Ca2Co3Cu [R-3m], at the lattice parameters of Ca2Co3Au by DFT-r2SCAN (remark: without LO-TO splitting) => highest optical phonon frequency at Γ 223 cm⁻¹
SrCaCdAsSb [Cmc21], +2% axial strain in the [100] direction by DFT-r2SCAN (remark: without LO-TO splitting) => highest optical phonon frequency at Γ 216 cm⁻¹
HfNbO4 [I41md] by DFT-PBEsol (remark: without LO-TO splitting) => highest optical phonon frequency at Γ 707 cm⁻¹
WTa5C6 [C222] by DFT-r2SCAN (remark: without LO-TO splitting) => highest optical phonon frequency at Γ 739 cm⁻¹